Calculated properties

| compound | system | theory | remark | ICOHP(H-N), mean for added H bonded to 1 N [eV] | average covalent bond order ICOBI between H and N for newly added H bonded to 1 N |
|---|---|---|---|---|---|
| AlN(10-10), with one NH2 on each top Al and one H on each top N, after adsorbing 8.6 HF per nm² | 0.93 nm² cell | r²SCAN+rVV10 | a rebuilt layer, which a real surface needn't reach; from a provisional projection | -8.88 | 0.85 |